Simulation summary

Compound & Symmetry & Theory & ΔE$_f$ [eV/atom] \\
\hline
Rb4ThO4 & C2/m & r2SCAN meta-GGA & -2.17 \\
VRhIr & Cmcm & r2SCAN meta-GGA & -0.45 \\
La3Pd2Zn2Si4 & Immm & r2SCAN meta-GGA & -0.83 \\
Al$_3$Au$_4$ & I4/mmm & r2SCAN meta-GGA & -0.36 \\
Fe$_2$O$_8$OsSc & Cmmm & r2SCAN+U & -1.91 \\
AmMnS$_3$ & Pnma & r2SCAN meta-GGA & -1.46 \\
barium lanthanum indate (BaLaInO$_4$) & P2$_1$/c & r2SCAN meta-GGA & -2.82 \\
AgF$_{11}$Zr$_2$ & Ibam & r2SCAN meta-GGA & -3.12 \\